crystal	system	theory	remark	result
clean Ge(001)-2×1	reaction BH3(g) → BH2* + H* (dissociative adsorption; BH2 goes to the Sn atom and H to the Ge atom) at the two atoms of one dimer (bare Ge and bare Sn), 2.56 nm² cell	r2SCAN+rVV10	this method missed its lab check on barriers; the adsorbed state is at another site	activation barrier (from the adsorbed state) 0.50 eV
third transition state in the aqueous cleavage of the B-N bond of B(OH)2-NHBH2 (a cluster model of boron nitride) by H3PO4	3 further explicit waters, etchant at 1 mol/L, associative path; at this point: 4 H transfers	ωB97M-V/SMD//B3LYP-D4	-	B-N Wiberg bond order (bond to the leaving group) 0.66; intrinsic atomic orbital charge on the central B 0.88 e; intrinsic atomic orbital charge on the leaving N -0.81 e
hydroxylated (1̄11) face of monoclinic-phase ZrO₂ bearing 4.5 bridging OH groups per square nanometer	surface O atom (bonded to 3 Zr, and to Hf of the adsorbate; 0.9 Å below the adsorbate-free surface's top heavy atom) beside the adsorbed product of the step O-Hf(C5H5)(NMe2)2* + H2O → O-Hf(C5H5)(NMe2)(OH)* + HNMe2 (earlier: HfCp(NMe2)3 binds at O-H and loses NMe2 as HNMe2), surface concentration Γ = 0.75 nm⁻²	r2SCAN+rVV10	the product may have lower forms	shortest bond length O-Zr 2.22 Å; longest bond length O-Zr 2.28 Å; bond length O-Hf (to the adsorbate) 2.17 Å
AlN(101̄0) surface with each top-layer Al capped by one NH₂ and each top-layer N by one H	band of the N-H stretch of weakly hydrogen-bonded NH bonded to three Al (one mode per cell) at the reacting site after the step N-H* + HfCl4 → N-HfCl3* + HCl, in-plane cell area of 0.9 nm²	DFT (PBEsol)	not checked against measurements; the product may have lower forms; rough, from few k-points	infrared intensity (per cell, summed over both in-plane directions) 75 km/mol
gas-phase reaction HfEtCl3 → HfHCl3 + C2H4	-	CCSD(T)//PBE0-D3(BJ)	not checked against measurements	reaction enthalpy at 298 K 134.2 kJ/mol
gaseous SbHMe2	name: hydridodimethylantimony	PBE0-D3(BJ)//ωB97X-D3(BJ)	not checked against measurements	vertical ionization energy 8.68 eV; adiabatic ionization energy 8.16 eV
amorphous Ga-Zn oxide (Ga:Zn = 2:1)	O atom (bonded to 1 Ga and 2 Zn; 3.83 Å from the defect) at interstitial H (charge -1; as a hydroxyl; nearest metals Ga at 2.4 Å, Zn at 2.4 Å, Ga at 2.7 Å, Ga at 2.9 Å and Ga at 2.9 Å)	DFT (r2SCAN)	not checked against measurements; a learned potential made the glass; metals trap two of the electrons, and in HSE06 such forms are almost never as stable as charge +1; includes a lasting rearrangement of the glass; without the cell's charged background, about 0.2 eV higher per unit of positive charge; with the core hole its sign may differ	initial-state O 1s binding-energy shift (relative to its element's mean in the defect-free film) -0.10 eV; initial-state O 1s binding-energy shift (relative to the same atom without the defect) 0.08 eV
amorphous phase of HfO₂	reaction Hf-O + H2 → Hf-H + H-O of one molecule with one Hf-O bond, one bond selected for low E_TS, r = 2.35 Å, CN(attacked Hf) = 6 O, CN(leaving O) = 3 Hf, θ(Hf–O–Hf) = 101° and 139° relative to the bond	r2SCAN on r2SCAN+rVV10 geometries	not checked against measurements; a learned potential made the glass; the search is unsure in glasses with a metal	energy of the molecule beside the bond before it reacts (relative to the free gas and the empty glass) 0.58 eV
CN* → C* + N* on Al/Ni-terminated NiAl(110)	-	harmonic transition-state theory on rev-vdW-DF2	this method missed its lab check on barriers	log10 of the forward rate constant in s⁻¹ (200 °C) -7.2; log10 of the forward rate constant in s⁻¹ (300 °C) -3.8; log10 of the forward rate constant in s⁻¹ (400 °C) -1.3; log10 of the backward rate constant in s⁻¹ (300 °C, per site at unit coverages) -2.0
the gas-phase reaction NH3 + cyclo[NHSiH2NHSiH2] → NH2SiH2NHSiH2NH2	second reactant: a molecular model of a silazane ring of two Si; surface modeled: silicon nitride	CCSD(T)//ωB97X-D3(BJ)	not checked against measurements; a structure keeps a stray imaginary mode	activation enthalpy at 298 K (from separated reactants, singlet path) 64.8 kJ/mol
BPSG (Si₂₈B₆P₄O₇₅ model, Si:B:P = 14:3:2)	one NH3 molecule	transition-state theory on r2SCAN on r2SCAN+rVV10 geometries	not checked against measurements; the glass is a bond-switching model; uncertain by an order of magnitude or more; a real film may be far more permeable; in some cells a lower path may be missing, or the barrier is only a lower bound for its path	log10 of the permeability in mol/(m s Pa) (dilute gas, 200 °C, median over 5 cells) -22.9; log10 of the permeability in mol/(m s Pa) (dilute gas, 400 °C, median over 5 cells) -20.6; log10 of the permeability in mol/(m s Pa) (dilute gas, 900 °C, median over 5 cells) -18.1
the CsCl-type RuAl(110) / 7.9 C atoms per nm² / CsCl-type RuAl(110) junction	listed from the bottom up, close-packed rows parallel	DFT (PBEsol)	the same calculation in r2SCAN missed its lab check; an idealized interface; a lower structure may exist	work of separation (at the weakest cut) 4.43 J/m²
amorphous InGaZnO4 of low density (5.24 g/cm³)	In atom (bonded to 5 O; to 6 O without the defect; 2.32 Å from the defect) at an O vacancy holding one H (charge +1; as H on metal; the missing O was bonded to 2 In and 1 Ga; nearest metals Ga at 1.8 Å, In at 2.3 Å, In at 2.4 Å, Ga at 3.3 Å and In at 3.4 Å)	DFT (r2SCAN)	such values missed their lab check, which had only other elements; a learned potential made the glass	quadrupole coupling C_Q of ¹¹⁵In -186 MHz; field-gradient asymmetry η 0.56
Ga_i in a-C:H with 36 at.% H	charge state +1, ground-state site in each structural model, averaged over models	DFT (r2SCAN)	the glass is a bond-switching model	Bader charge of Ga 1.22 e; net spin moment 0 μB
silicon	Sr substitutional (SrSi), under the most favourable growth conditions for the dopant, Δμ_Sr = -1.24 eV and Δμ_Si = 0 eV relative to the elemental phases	r2SCAN with HSE06 band edges	not converged with the cell's size; not checked against measurements	formation energy with Fermi level at valence band top (charge +2) 3.97 eV; formation energy with Fermi level at valence band top (charge +1) 4.01 eV; formation energy with Fermi level at valence band top (charge 0) 4.59 eV; formation energy with Fermi level at valence band top (charge -1) 5.40 eV; formation energy with Fermi level at valence band top (charge -2) 6.60 eV; formation energy with Fermi level in mid gap 4.58 eV
amorphous 1:2:1 indium-gallium-zinc oxide	hydroxyl's O at interstitial H (charge +1)	LAK ΔSCF on r2SCAN geometries	a learned potential made the glass; some sites include a lasting rearrangement of the glass	scatter (1σ) of the core-level O 1s binding-energy shift (over 15 sites) 0.45 eV